First-principles data

Compound & System & Theory & Remark & Result \\
\hline
hydrolysis by H2O(l) of the Si–N linkage in hydrogen-rich nitride or polysilazane modeled as the SiH2(NH2)-NHSiH3 cluster & 3 further explicit waters, in pure water, associative path & DLPNO-CCSD(T)/CBS//B3LYP-D4 plus ωB97M-V/SMD solvation & this method missed its lab check & Gibbs free energy of the reactant complex relative to the separated reactants at 25 °C 18.1 kJ/mol; first transition-state free energy referenced to the reactants at infinite separation (silicon–oxygen bond formation, 25 °C) 89.8 kJ/mol; relative Gibbs energy of intermediate 1 (adduct, 25 °C, separated reactants = 0) -9.5 kJ/mol; G_rel of the 2nd TS (H transfer, 25 °C, reference: reactants at infinite separation) 34.1 kJ/mol; Gibbs energy ΔG of the 2nd intermediate (addition complex) relative to the infinitely separated reactants at 25 °C 30.4 kJ/mol; Gibbs free energy change for forming the third intermediate (adduct) from the isolated reactants at 25 °C 3.3 kJ/mol \\
Ge–H bond cleavage by F⁻ in the germanium cluster model GeH(GeH3)2–H in aqueous solution & 3 further explicit waters, etchant at 1 mol/L, direct path with no adduct & ωB97M-V/C-PCM//B3LYP-D4 & this method missed its lab check & Gibbs free energy of the reactant complex relative to the separated reactants at 25 °C 46.1 kJ/mol; Gibbs free energy of activation for Ge–F bond formation, Ge–H bond cleavage and H transfer at 25 °C relative to the separated reactants 174.4 kJ/mol; free energy of the product complex with respect to the isolated reactants at 25 °C 52.4 kJ/mol \\
the aqueous cleavage of the In-Sb bond of InCl2(H2O)-SbH2 (a cluster model of InSb) by HBr & 3 further explicit waters, etchant at 1 mol/L, its parts already together, a path on which the metal first binds the new group & LC-ωPBE-D3(BJ)/SMD//B3LYP-D4 & this method missed its lab check; includes the metal's uptake of water; the metal may hold too few waters & Gibbs free energy of the reactant complex relative to the separated reactants at 25 °C 18.2 kJ/mol; first transition-state free energy referenced to the reactants at infinite separation (indium–bromine bond formation, 25 °C) 28.7 kJ/mol; Gibbs free energy of the first intermediate (bond intact, new non-water ligand on the metal) relative to the separated reactants at 25 °C -15.3 kJ/mol; G_rel of the 2nd TS (H transfer, 25 °C, reference: reactants at infinite separation) 50.6 kJ/mol; Gibbs energy of the 2nd intermediate with respect to the infinitely separated reactants at 25 °C (bond retained, new group other than water coordinated to the metal) 3.1 kJ/mol; ΔG(TS3, In–Sb cleavage) vs. separated reactants at 25 °C 13.1 kJ/mol \\
Si–Si bond rupture in aqueous medium with HF2⁻ as the etching species (silicon represented by the cluster SiH2F–SiH3) & 3 further explicit waters, etchant at 1 mol/L, associative path & DLPNO-CCSD(T)/CBS//B3LYP-D4 plus ωB97M-V/SMD solvation & this method missed its lab check & Gibbs free energy of the reactant complex relative to the separated reactants at 25 °C 29.6 kJ/mol; relative Gibbs energy of intermediate 1 (adduct, 25 °C, separated reactants = 0) 14.7 kJ/mol; Gibbs free energy of TS2 (Si–Si bond cleavage) relative to the separated reactants at 25 °C 73.5 kJ/mol; relative free energy of the bond-cleaved second intermediate bearing a new group on its center (25 °C, sum of isolated reactants set to zero) 65.9 kJ/mol; relative free energy ΔG of the bond-cleaved intermediate Int3 bearing a new group on the centre at 25 °C (separated reactants taken as zero) 54.0 kJ/mol; free energy of the product complex with respect to the isolated reactants at 25 °C -119.4 kJ/mol \\
aqueous cleavage of the Si-O bond of Si(CH3)3-OSi(OH)3 (a cluster model of a silylated oxide or low-k film) by acid hydrolysis with H3O⁺ & 3 further explicit waters, etchant at 1 mol/L, direct path with no adduct & ωB97M-V/SMD//B3LYP-D4 & this method missed its lab check; probably too high, as the hydronium must stay beside the bond & Gibbs free energy of the reactant complex relative to the separated reactants at 25 °C 25.7 kJ/mol; Gibbs energy of the transition state relative to the separated reactants (Si-O forms, Si-O breaks and H transfer, 25 °C) 93.3 kJ/mol; free energy of the product complex with respect to the isolated reactants at 25 °C 46.0 kJ/mol \\
the aqueous cleavage of the Si-N bond of Si(OH)3-NH2 (a cluster model of silicon nitride) by F⁻ & 2 further explicit waters, etchant at 1 mol/L, associative path & PBE0-D3(BJ)/SMD//B3LYP-D4 & this method missed its lab check & Gibbs free energy of the reactant complex relative to the separated reactants at 25 °C -0.6 kJ/mol; first transition-state free energy referenced to the reactants at infinite separation (silicon–fluorine bond formation, 25 °C) 37.8 kJ/mol; relative Gibbs energy of intermediate 1 (adduct, 25 °C, separated reactants = 0) 20.6 kJ/mol; G_rel of the 2nd TS (H transfer, 25 °C, reference: reactants at infinite separation) 30.0 kJ/mol; Gibbs energy ΔG of the 2nd intermediate (addition complex) relative to the infinitely separated reactants at 25 °C 19.9 kJ/mol; Gibbs free energy change for forming the third intermediate (adduct) from the isolated reactants at 25 °C 8.0 kJ/mol \\
the aqueous cleavage of the Ge-H bond of Ge(SiH3)2F-H (a cluster model of SiGe) by HF2⁻ & 3 further explicit waters, etchant at 1 mol/L, direct path with no adduct & ωB97M-V/SMD//B3LYP-D4 & this method missed its lab check & Gibbs free energy of the reactant complex relative to the separated reactants at 25 °C 12.2 kJ/mol; Gibbs energy of the transition state relative to the separated reactants (2 Ge-F bonds form, Ge-H breaks and H transfer, 25 °C) 115.2 kJ/mol; free energy of the product complex with respect to the isolated reactants at 25 °C -12.9 kJ/mol \\
Si-Si bond cleavage in SiH(OSiH3)(SiH3)-SiH3 (a cluster model of the native oxide on silicon) by OH⁻ in aqueous solution & 3 further explicit waters, etchant at 1 mol/L, associative path & r2SCAN-D4/SMD//B3LYP-D4 & this method missed its lab check & Gibbs free energy of the reactant complex relative to the separated reactants at 25 °C 32.0 kJ/mol; relative Gibbs energy of intermediate 1 (adduct, 25 °C, separated reactants = 0) 11.5 kJ/mol; Gibbs free energy of TS2 (Si–Si bond cleavage) relative to the separated reactants at 25 °C 25.3 kJ/mol; relative free energy of the bond-cleaved second intermediate bearing a new group on its center (25 °C, sum of isolated reactants set to zero) 4.7 kJ/mol; relative Gibbs energy of the third transition state (hydrogen transfer, 25 °C, separated reactants = 0) -2.4 kJ/mol; free energy of the product complex with respect to the isolated reactants at 25 °C -99.7 kJ/mol \\
Si–C bond cleavage by HF in the low-k organosilicate cluster model Si(OH)2F-CH3 in aqueous solution & 3 further explicit waters, etchant at 1 mol/L, associative path & r2SCAN-D4/SMD//B3LYP-D4 & this method missed its lab check & Gibbs free energy of the reactant complex relative to the separated reactants at 25 °C 9.5 kJ/mol; Gibbs free energy difference ΔG at 25 °C of transition state 1 (Si-F formation accompanied by H transfer) with respect to the sum of the isolated reactants 44.0 kJ/mol; free energy ΔG of the reaction intermediate referenced to infinitely separated reactants (adduct, 25 °C) 34.1 kJ/mol; Gibbs free energy of TS2 (Si–C bond cleavage with 2 H transfers) relative to the separated reactants at 25 °C 133.6 kJ/mol; free energy of the product complex with respect to the isolated reactants at 25 °C -95.0 kJ/mol \\
aqueous-phase Si–N bond breaking by H3PO4 in silicon nitride modeled by the Si(NH2)2F-NH2 cluster & 3 further explicit waters, etchant at 1 mol/L, associative path & r2SCAN-D4/SMD//B3LYP-D4 & this method missed its lab check & Gibbs free energy of the reactant complex relative to the separated reactants at 25 °C -5.9 kJ/mol; first transition-state free energy referenced to the reactants at infinite separation (silicon–oxygen bond formation, 25 °C) 2.6 kJ/mol; relative Gibbs energy of intermediate 1 (adduct, 25 °C, separated reactants = 0) -45.5 kJ/mol; G_rel of the 2nd TS (H transfer, 25 °C, reference: reactants at infinite separation) -44.5 kJ/mol; Gibbs energy ΔG of the 2nd intermediate (addition complex) relative to the infinitely separated reactants at 25 °C -79.5 kJ/mol; G(TS3, Si-O forming) − G(separated reactants) at 25 °C -39.8 kJ/mol \\
Si–H bond scission by HF(aq) in the Si(SiH3)F2–H cluster model of Si & 3 further explicit waters, etchant at 1 mol/L, associative path & r2SCAN-D4/SMD//B3LYP-D4 & this method missed its lab check & Gibbs free energy of the reactant complex relative to the separated reactants at 25 °C 21.7 kJ/mol; Gibbs free energy difference ΔG at 25 °C of transition state 1 (Si-F formation accompanied by H transfer) with respect to the sum of the isolated reactants 21.4 kJ/mol; free energy ΔG of the reaction intermediate referenced to infinitely separated reactants (adduct, 25 °C) 10.7 kJ/mol; free energy of the second transition state (Si–H bond breaking and hydrogen transfer) with respect to the isolated reactants at 25 °C 30.1 kJ/mol; free energy of the product complex with respect to the isolated reactants at 25 °C -82.5 kJ/mol \\
the aqueous cleavage of the Si-N bond of Si(NH2)2(OH)-NH2 (a cluster model of silicon nitride) by HF & 3 further explicit waters, etchant at 1 mol/L, associative path & DLPNO-CCSD(T)/CBS//B3LYP-D4 plus ωB97M-V/SMD solvation & this method missed its lab check & Gibbs free energy of the reactant complex relative to the separated reactants at 25 °C -4.3 kJ/mol; first transition-state free energy referenced to the reactants at infinite separation (silicon–fluorine bond formation, 25 °C) 15.6 kJ/mol; relative Gibbs energy of intermediate 1 (adduct, 25 °C, separated reactants = 0) -51.0 kJ/mol; Gibbs energy ΔG of the 2nd intermediate (addition complex) relative to the infinitely separated reactants at 25 °C -47.0 kJ/mol; ΔG‡(TS2) with respect to the separated reactants for Si–N bond scission at 25 °C -33.9 kJ/mol; free energy of the product complex with respect to the isolated reactants at 25 °C -93.1 kJ/mol \\
aqueous-phase scission of the germanium–oxygen bond in GeCl(OH)2-OGeH3 (a molecular model for GeO2) by HF & 3 further explicit waters, etchant at 1 mol/L, associative path & ωB97M-V/C-PCM//B3LYP-D4 & this method missed its lab check & Gibbs free energy of the reactant complex relative to the separated reactants at 25 °C 29.0 kJ/mol; free energy of activation from the separated reactants to the first transition state at 25 °C (Ge–F bond formation with 2 hydrogen transfers) 35.0 kJ/mol; relative Gibbs energy of intermediate 1 (adduct, 25 °C, separated reactants = 0) 16.4 kJ/mol; G_rel of the 2nd TS (H transfer, 25 °C, reference: reactants at infinite separation) 15.8 kJ/mol; Gibbs energy ΔG of the 2nd intermediate (addition complex) relative to the infinitely separated reactants at 25 °C 8.1 kJ/mol; ΔG(TS3, Ge–O cleavage) vs. separated reactants at 25 °C 29.2 kJ/mol \\
the aqueous cleavage of the Si-Si bond of SiH3-SiH3 (a cluster model of silicon) by water (helped by F⁻) & 3 further explicit waters, etchant at 1 mol/L, direct path with no adduct & r2SCAN-D4/SMD//B3LYP-D4 & this method missed its lab check & Gibbs free energy of the reactant complex relative to the separated reactants at 25 °C 27.9 kJ/mol; G_rel of the intermediate after bond scission and attachment of a new group to the center (25 °C, reference: separated reactants) 81.8 kJ/mol; ΔG(TS2, 3 H transfers) vs. separated reactants at 25 °C 76.7 kJ/mol; free energy of the product complex with respect to the isolated reactants at 25 °C -49.2 kJ/mol \\
the aqueous cleavage of the Si-O bond of SiF3-OSiH3 (a cluster model of SiO2) by F⁻ & 3 further explicit waters, etchant at 1 mol/L, associative path & LC-ωPBE-D3(BJ)/SMD//B3LYP-D4 & this method missed its lab check & Gibbs free energy of the reactant complex relative to the separated reactants at 25 °C 51.8 kJ/mol; relative Gibbs energy of intermediate 1 (adduct, 25 °C, separated reactants = 0) -23.5 kJ/mol; Gibbs free energy of TS2 (Si–O bond formation) relative to the separated reactants at 25 °C -5.0 kJ/mol; Gibbs energy ΔG of the 2nd intermediate (addition complex) relative to the infinitely separated reactants at 25 °C -22.5 kJ/mol; Gibbs free energy of TS3 (3 H transfers) relative to the separated reactants at 25 °C 11.0 kJ/mol; Gibbs free energy change for forming the third intermediate (adduct) from the isolated reactants at 25 °C -1.0 kJ/mol \\
aqueous cleavage of the Si-C bond of Si(OH)3-CH2Cl (a cluster model of a low-k film, as made or after a plasma) by acid hydrolysis with H3O⁺ & 3 further explicit waters, etchant at 1 mol/L, direct path with no adduct & ωB97M-V/SMD//B3LYP-D4 & this method missed its lab check; probably too high, as the hydronium must stay beside the bond & Gibbs free energy of the reactant complex relative to the separated reactants at 25 °C 29.4 kJ/mol; Gibbs energy of the transition state relative to the separated reactants (Si-O forms, Si-C breaks and 2 H transfers, 25 °C) 195.9 kJ/mol; free energy of the product complex with respect to the isolated reactants at 25 °C -50.8 kJ/mol \\
aqueous cleavage of the Si-O bond of C6H18O3Si3 (SMILES C[Si]1(C)O[Si](C)(C)[O:2][Si:1](C)(C)O1, between its mapped atoms) by water & 3 further explicit waters, in pure water, direct path with no adduct & LC-ωPBE-D3(BJ)/SMD//B3LYP-D4 & this method missed its lab check & Gibbs free energy of the reactant complex relative to the separated reactants at 25 °C 20.9 kJ/mol; G(TS) − G(separated reactants) at 25 °C for forming Si-O, breaking Si-O and transferring 4 H 140.8 kJ/mol; free energy of the product complex with respect to the isolated reactants at 25 °C 20.5 kJ/mol \\
hydrolytic cleavage of the silicon–nitrogen bond of the SiCN model compound Si(CH3)(NH2)2-NHSiH3 by H3O⁺ in aqueous acid & 3 further explicit waters, etchant at 1 mol/L, associative path & PBE0-D3(BJ)/SMD//B3LYP-D4 & this method missed its lab check & Gibbs free energy of the reactant complex relative to the separated reactants at 25 °C -27.8 kJ/mol; first transition-state free energy referenced to the reactants at infinite separation (silicon–oxygen bond formation, 25 °C) -4.7 kJ/mol; relative Gibbs energy of intermediate 1 (adduct, 25 °C, separated reactants = 0) -19.1 kJ/mol; Gibbs energy ΔG of the 2nd intermediate (addition complex) relative to the infinitely separated reactants at 25 °C -11.0 kJ/mol; relative Gibbs energy of the third transition state (hydrogen transfer, 25 °C, separated reactants = 0) -3.8 kJ/mol; Gibbs free energy change for forming the third intermediate (adduct) from the isolated reactants at 25 °C -48.4 kJ/mol \\
Si-Cl bond breaking in SiCl(OH)2-Cl (etch species: HF2⁻, solvent: water) & 3 further explicit waters, etchant at 1 mol/L, associative path & PBE0-D3(BJ)/SMD//B3LYP-D4 & this method missed its lab check & Gibbs free energy of the reactant complex relative to the separated reactants at 25 °C -2.8 kJ/mol; first transition-state free energy referenced to the reactants at infinite separation (silicon–fluorine bond formation, 25 °C) 36.3 kJ/mol; free energy ΔG of the reaction intermediate referenced to infinitely separated reactants (adduct, 25 °C) -15.0 kJ/mol; ΔG‡(TS2) with respect to the separated reactants for Si–Cl bond scission at 25 °C -9.1 kJ/mol; free energy of the product complex with respect to the isolated reactants at 25 °C -67.4 kJ/mol \\
the aqueous cleavage of the Si-N bond of SiF3-NHSiH3 (a cluster model of silicon nitride) by water & 3 further explicit waters, in pure water, associative path & ωB97M-V/C-PCM//B3LYP-D4 & this method missed its lab check & Gibbs free energy of the reactant complex relative to the separated reactants at 25 °C 21.9 kJ/mol; first transition-state free energy referenced to the reactants at infinite separation (silicon–oxygen bond formation, 25 °C) 31.2 kJ/mol; relative Gibbs energy of intermediate 1 (adduct, 25 °C, separated reactants = 0) 10.9 kJ/mol; Gibbs energy ΔG of the 2nd intermediate (addition complex) relative to the infinitely separated reactants at 25 °C 25.1 kJ/mol; relative Gibbs energy of the third transition state (hydrogen transfer, 25 °C, separated reactants = 0) 23.1 kJ/mol; Gibbs free energy change for forming the third intermediate (adduct) from the isolated reactants at 25 °C -15.3 kJ/mol \\
the aqueous cleavage of the Si-O bond of Si(CH2Cl)(OH)2-OSiH3 (a cluster model of a low-k film or a silane's monolayer) by H3PO4 & 3 further explicit waters, etchant at 1 mol/L, associative path & r2SCAN-D4/SMD//B3LYP-D4 & this method missed its lab check & Gibbs free energy of the reactant complex relative to the separated reactants at 25 °C 11.1 kJ/mol; first transition-state free energy referenced to the reactants at infinite separation (silicon–oxygen bond formation, 25 °C) 51.1 kJ/mol; free energy ΔG of the reaction intermediate referenced to infinitely separated reactants (adduct, 25 °C) 43.6 kJ/mol; relative Gibbs energy of TS2 (Si-O cleavage and H transfer, 25 °C, separated reactants = 0) 66.9 kJ/mol; free energy of the product complex with respect to the isolated reactants at 25 °C 20.1 kJ/mol \\
aqueous cleavage of the Si-O bond of Si(OSiH3)(OH)2-OSiH3 (a cluster model of SiO2) by water (helped by NH4⁺) & 3 further explicit waters, etchant at 1 mol/L, associative path & LC-ωPBE-D3(BJ)/SMD//B3LYP-D4 & this method missed its lab check & Gibbs free energy of the reactant complex relative to the separated reactants at 25 °C 19.8 kJ/mol; relative Gibbs energy of intermediate 1 (adduct, 25 °C, separated reactants = 0) 66.4 kJ/mol; G_rel of the 2nd TS (H transfer, 25 °C, reference: reactants at infinite separation) 89.1 kJ/mol; Gibbs energy ΔG of the 2nd intermediate (addition complex) relative to the infinitely separated reactants at 25 °C 91.3 kJ/mol; Gibbs free energy change for forming the third intermediate (adduct) from the isolated reactants at 25 °C 78.1 kJ/mol; Gibbs free energy of the fourth transition state (Si-O bond cleavage) relative to the separated reactants at 25 °C 82.7 kJ/mol \\
reaction of the H2F3⁻ anion with Si(OH)3–OSi(OH)3 (model compound for SiO2) that cleaves the Si–O linkage in water & 3 further explicit waters, etchant at 1 mol/L, associative path & ωB97M-V/SMD//B3LYP-D4 & this method missed its lab check & Gibbs free energy of the reactant complex relative to the separated reactants at 25 °C -3.8 kJ/mol; first transition-state free energy referenced to the reactants at infinite separation (silicon–fluorine bond formation, 25 °C) 29.8 kJ/mol; free energy ΔG of the reaction intermediate referenced to infinitely separated reactants (adduct, 25 °C) 17.8 kJ/mol; relative Gibbs energy of TS2 (Si-O cleavage and H transfer, 25 °C, separated reactants = 0) 32.0 kJ/mol; free energy of the product complex with respect to the isolated reactants at 25 °C -16.1 kJ/mol \\
the aqueous cleavage of the Si-Si bond of SiH2(OH)-SiH2CH3 (a cluster model of carbon-doped silicon) by OH⁻ & 3 further explicit waters, etchant at 1 mol/L, associative path & PBE0-D3(BJ)/SMD//B3LYP-D4 & this method missed its lab check & Gibbs free energy of the reactant complex relative to the separated reactants at 25 °C -12.0 kJ/mol; first transition-state free energy referenced to the reactants at infinite separation (silicon–oxygen bond formation, 25 °C) 46.6 kJ/mol; free energy ΔG of the reaction intermediate referenced to infinitely separated reactants (adduct, 25 °C) 23.0 kJ/mol; relative Gibbs free energy of transition state 2 at 25 °C (Si–Si bond cleavage and H transfer, separated reactants taken as zero) 55.8 kJ/mol; free energy of the product complex with respect to the isolated reactants at 25 °C -95.9 kJ/mol \\